DFT results

Compound	Symmetry	Method	Result
monoclinic C3 W4 Y2 Zn3	C2/c	DFT (r2SCAN)	Y 4d PDOS at E$_F$ (states/eV/Y atom) 0.64; W 5d PDOS at E$_F$ (states/eV/W atom) 0.79; Zn 3d PDOS at E$_F$ (states/eV/Zn atom) 0.018; C 2p PDOS at E$_F$ (states/eV/C atom) 0.10
tetragonal Fe1 Mn2 Ta3	P4/mmm	DFT (r2SCAN)	Ta 5d PDOS at E$_F$ (states/eV/Ta atom) 0.45; Mn 3d PDOS at E$_F$ (states/eV/Mn atom) 0.39; Fe 3d PDOS at E$_F$ (states/eV/Fe atom) 0.82
tetragonal ordered IrGa$_{0.2}$Al$_{0.8}$	P4/mmm	DFT (r2SCAN)	Ir 5d PDOS at E$_F$ (states/eV/Ir atom) 0.31; Ga 4s PDOS at E$_F$ (states/eV/Ga atom) 0.019; Ga 4p PDOS at E$_F$ (states/eV/Ga atom) 0.076; Al 3p PDOS at E$_F$ (states/eV/Al atom) 0.064
rhombohedral Au1 In2 Te1	R-3m	r²SCAN+rVV10	Au 5d PDOS at E$_F$ (states/eV/Au atom) 0.072; In 5s PDOS at E$_F$ (states/eV/In atom) 0.21; In 5p PDOS at E$_F$ (states/eV/In atom) 0.22; Te 5s PDOS at E$_F$ (states/eV/Te atom) 0.028; Te 5p PDOS at E$_F$ (states/eV/Te atom) 0.36
tetragonal Ir1 Rh1 Sc1 Sn1	I-4m2	DFT (r2SCAN)	Sc 3d PDOS at E$_F$ (states/eV/Sc atom) 0.23; Rh 4d PDOS at E$_F$ (states/eV/Rh atom) 0.22; Ir 5d PDOS at E$_F$ (states/eV/Ir atom) 0.18; Sn 5s PDOS at E$_F$ (states/eV/Sn atom) 0.022; Sn 5p PDOS at E$_F$ (states/eV/Sn atom) 0.17
tetragonal Bi1 In2 Mg2	P4/mbm	r²SCAN+rVV10	In 5s PDOS at E$_F$ (states/eV/In atom) 0.11; In 5p PDOS at E$_F$ (states/eV/In atom) 0.38; Bi 6s PDOS at E$_F$ (states/eV/Bi atom) 0.030; Bi 6p PDOS at E$_F$ (states/eV/Bi atom) 0.53
orthorhombic Yb3 Zn11	Immm	DFT (r2SCAN)	Yb 5d PDOS at E$_F$ (states/eV/Yb atom) 0.76; Yb 4f PDOS at E$_F$ (states/eV/Yb atom) 0.96; Zn 3d PDOS at E$_F$ (states/eV/Zn atom) 0.008
Ti4C2BiAs	P-6m2	DFT (r2SCAN)	Ti 3d PDOS at E$_F$ (states/eV/Ti atom) 0.79; C 2p PDOS at E$_F$ (states/eV/C atom) 0.058; Bi 6s PDOS at E$_F$ (states/eV/Bi atom) 0.046; Bi 6p PDOS at E$_F$ (states/eV/Bi atom) 0.39; As 4s PDOS at E$_F$ (states/eV/As atom) 0.008; As 4p PDOS at E$_F$ (states/eV/As atom) 0.22
Mg2InSn2	Cmmm	DFT (r2SCAN)	In 5s PDOS at E$_F$ (states/eV/In atom) 0.092; In 5p PDOS at E$_F$ (states/eV/In atom) 0.48; Sn 5s PDOS at E$_F$ (states/eV/Sn atom) 0.064; Sn 5p PDOS at E$_F$ (states/eV/Sn atom) 0.47
SrRhAs	I41md	DFT (r2SCAN)	Sr 4d PDOS at E$_F$ (states/eV/Sr atom) 0.26; Rh 4d PDOS at E$_F$ (states/eV/Rh atom) 0.83; As 4s PDOS at E$_F$ (states/eV/As atom) 0.023; As 4p PDOS at E$_F$ (states/eV/As atom) 0.49
tetragonal Cr1 Fe1 Mn2	P4/mmm	DFT (r2SCAN)	Cr 3d PDOS at E$_F$ (states/eV/Cr atom) 0.24; Mn 3d PDOS at E$_F$ (states/eV/Mn atom) 0.19; Fe 3d PDOS at E$_F$ (states/eV/Fe atom) 0.93
orthorhombic Co4 Si4 Y3	Immm	DFT (r2SCAN)	Y 4d PDOS at E$_F$ (states/eV/Y atom) 0.51; Co 3d PDOS at E$_F$ (states/eV/Co atom) 0.60; Si 3p PDOS at E$_F$ (states/eV/Si atom) 0.30
rhombohedral As1 Hf2 S2	R-3m	r²SCAN+rVV10	Hf 5d PDOS at E$_F$ (states/eV/Hf atom) 0.57; As 4s PDOS at E$_F$ (states/eV/As atom) 0.011; As 4p PDOS at E$_F$ (states/eV/As atom) 0.084; S 3p PDOS at E$_F$ (states/eV/S atom) 0.13
4H-BaCrO3	P63/mmc	r²SCAN+U	Ba 5d PDOS at E$_F$ (states/eV/Ba atom) 0.11; Cr 3d PDOS at E$_F$ (states/eV/Cr atom) 1.54; O 2p PDOS at E$_F$ (states/eV/O atom) 0.42
rhombohedral Au2 Ca1 Ga1	R-3m	DFT (r2SCAN)	Ca 3d PDOS at E$_F$ (states/eV/Ca atom) 0.26; Au 5d PDOS at E$_F$ (states/eV/Au atom) 0.077; Ga 4s PDOS at E$_F$ (states/eV/Ga atom) 0.071; Ga 4p PDOS at E$_F$ (states/eV/Ga atom) 0.66
tetragonal C1 Ga1 Sc2 V1	P4/mmm	DFT (r2SCAN)	Sc 3d PDOS at E$_F$ (states/eV/Sc atom) 0.32; V 3d PDOS at E$_F$ (states/eV/V atom) 0.63; Ga 4s PDOS at E$_F$ (states/eV/Ga atom) 0.007; Ga 4p PDOS at E$_F$ (states/eV/Ga atom) 0.063; C 2p PDOS at E$_F$ (states/eV/C atom) 0.027